DFT results

According to DFT-HSE06, an ordered Hf0.8Ti0.2Zn(101) slab in P4/mmm (12.6 Å thick layer) (remark: doubtful) has an electron work function of 3.9 eV. At the HSE06+D3 level, a sheet of Y2CBr2 in R-3m (3 layers) shows a theoretical min. direct gap of 1.706 eV.